Ru(0001) fully covered with fcc-site H, N atom (bonded to 2 C and Al, and to Ru of the surface; one of 2 alike) of intact adsorbed Al(NMe2)3, adsorbed at an areal density of 0.99/nm² / r2SCAN on r2SCAN+rVV10 geometries (remark: a bond of the surface opens) / atoms-in-molecules (AIM) charge on N in the ground state: -1.36 e / Q_Bader of N (final state, incl. core-hole charge): -1.26 e / gain in QTAIM electron population of the adsorbate due to the core hole (exaggerates the charge transfer): 0.55 / range (max − min) of N 1s shifts over like atoms in the initial-state approximation: 0.07 eV
distorted cubic TaN(100) without adsorbates, surface N atom (bonded to 5 Ta, and to Si of the adsorbate; 0.7 Å below the adsorbate-free surface's top heavy atom) beside intact adsorbed SiF4, adsorbed at an areal density of 0.65/nm² / r2SCAN on r2SCAN+rVV10 geometries (remark: the thin slab distorts; the surface is metastable, as it has a lower form; partly dissociated, with a bond stretched by over 18%) / atoms-in-molecules (AIM) charge on N in the ground state: -1.76 e / Q_Bader of N (final state, incl. core-hole charge): -1.46 e
uncovered (110) face of molybdenum, N atom (bonded to 2 C and Hf, and to Mo of the surface; one of 3 alike) of intact adsorbed Hf(NEtMe)4, adsorbed at an areal density of 0.65/nm² / r2SCAN on r2SCAN+rVV10 geometries / atoms-in-molecules (AIM) charge on N in the ground state: -1.27 e / Q_Bader of N (final state, incl. core-hole charge): -1.20 e / gain in QTAIM electron population of the adsorbate due to the core hole (exaggerates the charge transfer): 0.60 / range (max − min) of N 1s shifts over like atoms in the initial-state approximation: 0.18 eV
h-BN, N–O defect pair (N_B–O_N), at the measured lattice, charge +1, atom: N with 2 N at 1.32 Å, part of the defect / DFT-r2SCAN / QTAIM atomic charge of N in the ground state: 0.05 e
(101) face of alpha-cristobalite SiO₂ with 2.4 O-bound trimethylsilyl groups and 2.4 OH groups per square nanometre, N atom (in a molecule with no bond to the surface; bonded to H, N and C; donating an H bond to O) of intact adsorbed benzotriazole, adsorbed at an areal density of 0.61/nm² / r2SCAN on r2SCAN+rVV10 geometries (remark: one of several forms of this termination) / atoms-in-molecules (AIM) charge on N in the ground state: -0.88 e / Q_Bader of N (final state, incl. core-hole charge): -0.97 e / gain in QTAIM electron population of the adsorbate due to the core hole (exaggerates the charge transfer): 0.09
bare MgO(100) surface, N atom (bonded to 2 C and Si, and to Mg of the surface) of intact adsorbed SiH3(NMe2), adsorbed at an areal density of 0.71/nm² / r2SCAN on r2SCAN+rVV10 geometries / atoms-in-molecules (AIM) charge on N in the ground state: -1.53 e / Q_Bader of N (final state, incl. core-hole charge): -1.33 e / gain in QTAIM electron population of the adsorbate due to the core hole (exaggerates the charge transfer): 0.15